crystal  system  functional  remark  result
SiF₂(CH₃)₂* dissociation into SiF₂CH₃* and CH₃* on Ru(0001)  -  rev-vdW-DF2  this method missed its lab check  activation barrier from the adsorbed reactant 0.79 eV; energy of the transition state relative to the gas-phase reactant 0.39 eV
H atom transfer from adsorbed CH₃NCCH₂ to the Si-terminated CoSi₂(111) surface, leaving CH₂CNCH₂*  -  r²SCAN+rVV10//rev-vdW-DF2  the same calculation in rev-vdW-DF2 missed its lab check  activation barrier from the adsorbed reactant 1.58 eV; energy of the transition state relative to the gas-phase reactant -1.17 eV
the reaction H2* → 2 H* on Rh(111) precovered with 2.5 acac per nm²  1.57 nm² cell, acac: acetylacetonate  optB88-vdW//rev-vdW-DF2  the same calculation in rev-vdW-DF2 missed its lab check on clean surfaces' barriers  activation barrier from the adsorbed reactant 0.08 eV; reverse activation barrier from the separately adsorbed products 0.19 eV; energy of the transition state relative to the gas-phase reactant -0.21 eV
the reaction cyclo[CH2CH2CH2CH2CH2CH2CHCH]* → cyclo[CH2CH2CH2CHCH2CH2CHCH]* + H* on Si-terminated PtSi(011) (axes b < a < c)  -  r²SCAN+rVV10//rev-vdW-DF2  the same calculation in rev-vdW-DF2 missed its lab check  activation barrier from the adsorbed reactant 2.26 eV; energy of the transition state relative to the gas-phase reactant 0.03 eV
reaction SiH2OC(CH3)(CHC(CH3)(O))* → SiHOC(CH3)(CHC(CH3)(O))* + H* on Sc/Si-terminated ScSi(010) (axes c < a < b)  -  rev-vdW-DF2  this method missed its lab check; the program warned about an electronic state; the barrier may be too low, as DFT didn't follow the whole path  activation barrier from the adsorbed reactant 0.40 eV
loss of hydrogen to the surface, cyclo[C(CH₂CH₃)(SiH₂)CHCHCHCH]* → cyclo[C(CH₂CH₃)(SiH)CHCHCHCH]* + H*, on Ni-terminated δ-Ni₂Si(100) (axes b < a < c)  -  RPBE//rev-vdW-DF2  -  activation barrier from the adsorbed reactant 0.16 eV
splitting of adsorbed Ta(NH₃)Br₂ into adsorbed Ta(NH₂)Br₂ and one hydrogen adatom on the nitrogen-terminated (10-11) plane of epsilon-phase TaN  -  optB88-vdW//rev-vdW-DF2  the same calculation in rev-vdW-DF2 missed its lab check  activation barrier from the adsorbed reactant 0.91 eV
the reaction CHCHCHCHC* → CHCHCHCH* + C* on Si-terminated C54-TiSi2(111)  -  RPBE//rev-vdW-DF2  the surface itself rearranges  activation barrier from the adsorbed reactant 1.31 eV
CHCOH(ads) → CCOH(ads) + H(ads) on the Cu(111) surface  -  r²SCAN+rVV10//rev-vdW-DF2  the same calculation in rev-vdW-DF2 missed its lab check  activation barrier from the adsorbed reactant 1.82 eV; energy of the transition state relative to the gas-phase reactant -0.59 eV
loss of one H atom from adsorbed SiH₄ to the Ni/Si-terminated NiSi(111) surface, leaving SiH₃* and H*  -  optB88-vdW//rev-vdW-DF2  the same calculation in rev-vdW-DF2 missed its lab check; the saddle is mainly another motion than the bond's breaking  activation barrier from the adsorbed reactant 0.25 eV; energy of the transition state relative to the gas-phase reactant -0.06 eV
dissociation of adsorbed CO into adsorbed C and O atoms on the Al/Co-terminated CoAl(110) surface  -  r²SCAN+rVV10//rev-vdW-DF2  the same calculation in rev-vdW-DF2 missed its lab check; the slab's lower magnetic state isn't used  activation barrier from the adsorbed reactant 2.02 eV; energy of the transition state relative to the gas-phase reactant -0.50 eV
the reaction CHCHO* → HCO* + CH* on Mo(111)  -  r²SCAN+rVV10//rev-vdW-DF2  the same calculation in rev-vdW-DF2 missed its lab check  activation barrier from the adsorbed reactant 0.70 eV
Hf–H bond cleavage HfH* → Hf* + H* on the Hf/N-terminated (100) face of HfN  -  rev-vdW-DF2  this method missed its lab check; the program warned about an electronic state  activation barrier from the adsorbed reactant 0.94 eV
reaction Ti(CH3CH(CH3)O)(CH3C(CH3)O)* → Ti(CH3CH(CH3)O)* + CH3C(CH3)O* on Al-terminated γ-TiAl(110)  -  rev-vdW-DF2  this method missed its lab check  activation barrier from the adsorbed reactant 1.60 eV
dissociation of adsorbed CH₃C(CH₂)N into CH₂C(CH₂)N* and H* on Al-terminated θ-CuAl₂(001)  -  r²SCAN+rVV10//rev-vdW-DF2  the same calculation in rev-vdW-DF2 missed its lab check; the surface itself rearranges  activation barrier from the adsorbed reactant 1.37 eV
the reaction COOH* → CO2* + H* on Al/Ni-terminated NiAl(110)  -  rev-vdW-DF2  this method missed its lab check  activation barrier from the adsorbed reactant 0.94 eV